Simulation summary

According to PBEsol, ordered Ba0.5Sr0.5 in Pm-3m, #221 (remark: without LO-TO splitting) has a highest zone-center phonon of 94 cm-1.
At the PBEsol level, L12 TiAl3 in Pm-3m (+1% biaxial strain in the (001) plane) (remark: without LO-TO splitting) shows a highest zone-center phonon of 348 cm-1.
According to PBEsol, L12 VRh3 (remark: without LO-TO splitting) has a highest zone-center phonon of 234 cm-1.
At the PBEsol level, intermetallic NbNiSn in F-43m, #216 (under 4.5 GPa) (remark: without LO-TO splitting) shows a highest zone-center phonon of 236 cm-1.
According to r²SCAN, intermetallic V2In in I4/mmm, #139 (-3% biaxial (001) strain at constant perpendicular cell length) (remark: without LO-TO splitting) has a highest zone-center phonon of 320 cm-1.
According to SevenNet-l3i5 (machine-learned potential), MgZn4Se2Te3 in R3m (-2% uniaxial strain along [1-100]) (remark: without LO-TO splitting) has a highest zone-center phonon of 264 cm-1.
According to PET-OMat-S (machine-learned potential), PtS in P42/mmc (remark: without LO-TO splitting) has a highest zone-center phonon of 451 cm-1.
At the r²SCAN level, silver gallium tin oxide (AgGaSnO4) in I-4, #82 (remark: without LO-TO splitting) shows a highest zone-center phonon of 772 cm-1.
At the PET-OMAD-S (machine-learned potential) level, SrCaMgPSb in Cmc21 (remark: without LO-TO splitting) shows a highest zone-center phonon of 307 cm-1.
At the PET-OMat-S (machine-learned potential) level, intermetallic Zr3Sc2Zn in P4/mmm, #123 (remark: without LO-TO splitting) shows a highest zone-center phonon of 183 cm-1.
According to r²SCAN, palladium platinum telluride (PdPt3Te4) in C2/m, #12 (remark: without LO-TO splitting) has a highest zone-center phonon of 160 cm-1.
According to PBEsol, gallium aluminum nitride (Ga2AlN3) in C2221, #20 (remark: without LO-TO splitting) has a highest zone-center phonon of 735 cm-1.
At the PBEsol level, ordered MgSi0.5Sn0.5 in I4/mmm, #139 (remark: without LO-TO splitting) shows a highest zone-center phonon of 233 cm-1.
According to HSE06, Ta2P3 in P-6m2 (remark: without LO-TO splitting) has a highest zone-center phonon of 551 cm-1.
At the PBEsol level, B3AlP3As in Amm2, #38 (under 1.5 GPa) (remark: without LO-TO splitting) shows a highest zone-center phonon of 697 cm-1.
According to MACE-MPA-0 (machine-learned potential), MgSc2Se in R-3m (remark: without LO-TO splitting) has a highest zone-center phonon of 251 cm-1.
According to rev-vdW-DF2, ordered W0.5Mo0.5S2 in P-6m2, #187 (ε = -3% along [11-20], all other strain components zero) (remark: without LO-TO splitting) has a highest zone-center phonon of 466 cm-1.
According to LDA, cesium aluminum silicide (CsAlSi) in P63/mmc, #194 (remark: without LO-TO splitting) has a highest zone-center phonon of 441 cm-1.
According to PBEsol, intermetallic TaFeCoPb in F-43m, #216 (remark: without LO-TO splitting) has a highest zone-center phonon of 202 cm-1.
At the SevenNet-l3i5 (machine-learned potential) level, orthorhombic platinum monosilicide (+3% biaxial (100) strain at constant perpendicular cell length) (remark: without LO-TO splitting) shows a highest zone-center phonon of 362 cm-1.
According to PET-OMAD-S (machine-learned potential), intermetallic TaTiWMo in F-43m, #216 (remark: without LO-TO splitting) has a highest zone-center phonon of 262 cm-1.
According to GFN1-xTB (tight binding), ordered Ge0.125Si0.875 in Cm, #8 (remark: without LO-TO splitting) has a highest zone-center phonon of 442 cm-1.
According to PBEsol, calcium strontium iodide (Ca2SrI6) in P-62m, #189 (remark: without LO-TO splitting) has a highest zone-center phonon of 146 cm-1.
According to PBEsol, ordered Cd0.5Zn0.5S in Pmc21, #26 (remark: without LO-TO splitting) has a highest zone-center phonon of 324 cm-1.